Simulation summary

Q: What does r2SCAN+rVV10 give for a surface Zr atom (bonded to 6 O, and to O of the adsorbate; 1.3 Å below the adsorbate-free surface's top heavy atom) beside the adsorbed product of the step O-HfCl3* + H2O → O-HfCl2(OH)* + HCl (earlier: HfCl4 binds at O-H and loses Cl as HCl) on hydroxylated monoclinic ZrO2(-111), with 4.5 bridging OH per nm² (coverage 0.75 per nm²) (remark: the product may have lower forms)?
A: The length of the shortest zirconium–oxygen bond is 2.08 angstrom, the maximum bond distance r$_{max}$(Zr–O) is 2.43 angstrom and the Zr(surface)-O(adsorbate) bond distance is 2.18 angstrom.